[DFT-r2SCAN] Ra₂Hf₆N₉ in P1̄, #2: ΔE_f = -1.70 eV atom⁻¹
[r2SCAN+rVV10] LiMgCdAlTe₄ in I4̄, #82: ΔE_f = -0.80 eV atom⁻¹
[r2SCANh] Bi4Ge5HO14(BO3) in P1: ΔE_f = -1.62 eV atom⁻¹
[DFT-r2SCAN] cubic BaCrO₃: ΔE_f = -2.58 eV atom⁻¹